Computed values

| formula | symmetry | case | theory | bond length d of the most stretched C–C pair at a tensile strain of 0% [Å] | bond length d of the most stretched C–C pair at a tensile strain of 1% [Å] | bond length d of the most stretched C–C pair at a tensile strain of 2.5% [Å] | bond length d of the most stretched C–C pair at a tensile strain of 5% [Å] | bond length d of the most stretched C–C pair at a tensile strain of 7.5% [Å] | bond length d of the most stretched C–C pair at a tensile strain of 10% [Å] |
|---|---|---|---|---|---|---|---|---|---|
| C (carbon) | Fd-3m, no. 227 | tensile loading in the [100] direction, uniaxial stress state | r²SCAN | 1.541 | 1.545 | 1.552 | 1.564 | 1.576 | 1.590 |